First-principles data

Compound & Space group & System & Method & Remark & Result \\
\hline
ordered MgTe0.25Se0.75 & R3m, rhombohedral & Br-on-Se substitution (site 1 of 3), biaxially strained by -3% in the ordered crystal's own (0001) plane, 1 out of 12 & r2SCAN & doubtful & net μ_spin per cell 0.384 μB; maximum local spin moment 0.009 μB \\
demicheleite-(Cl) (bismuth thiochloride) & - & neutral Cl vacancy, supercell of 24 atoms & revPBE+D3(BJ) & doubtful & net μ_spin per cell 0.333 μB; maximum local spin moment 0.045 μB \\
gallium monoselenide (GaSe) & - & As-on-Se substitution in a sheet, sublattice concentration 1/18 & PBEsol & - & net μ_spin per cell 1 μB; maximum local spin moment 0.160 μB \\
MgZn2Se3 & P3m1, trigonal & neutral Mg vacancy, supercell of 24 atoms & LDA & doubtful: the moment doesn't fit the electron count, so bands are partly filled on this k-mesh & net μ_spin per cell 0.778 μB; maximum local spin moment 0.160 μB \\
ordered Mg0.25Zn0.75Te & Pmm2, orthorhombic & Sb-on-Zn substitution (site 2 of 2), sublattice concentration 1/12 & PBE+rVV10L+U & - & net μ_spin per cell 0.999 μB; maximum local spin moment 0.222 μB \\
Ga5InN6 & P3m1, trigonal & Pb-on-Ga substitution (site 1 of 5), sublattice concentration 1/15 & HSE06 & doubtful & net μ_spin per cell 0.500 μB; maximum local spin moment 0.085 μB \\
ordered Ga0.8Al0.2Sb & Cm, monoclinic & neutral H in an interstitial position, supercell of 30 atoms & PBE & doubtful & net μ_spin per cell 0.356 μB; maximum local spin moment 0.049 μB \\
Zn3Al2S6 & R3, rhombohedral & P-on-S substitution (site 4 of 4), 4.17% P doping & PBEsol & doubtful: the moment doesn't fit the electron count, so bands are partly filled on this k-mesh & net μ_spin per cell 0.520 μB; maximum local spin moment 0.085 μB \\
K5AuAs2 & P63/mmc, hexagonal & Se-on-As substitution, sublattice concentration 1/8 & PBEsol & doubtful & net μ_spin per cell 0.280 μB; maximum local spin moment 0.006 μB \\
ordered Ga0.75Al0.25As & P3m1, trigonal & neutral Al vacancy, supercell of 32 atoms & PBE & doubtful: the moment doesn't fit the electron count, so bands are partly filled on this k-mesh & net μ_spin per cell 0.864 μB; maximum local spin moment 0.103 μB \\
SbNi2AlO6 & R3, rhombohedral & Zn-on-Al substitution, sublattice concentration 1/4 & PBE & doubtful & net μ_spin per cell 1 μB \\
antifluorite Li2Se & Fm-3m & I substituting for Se, 1 in 16 & PBE & doubtful & net μ_spin per cell 0.185 μB; maximum local spin moment 0.002 μB \\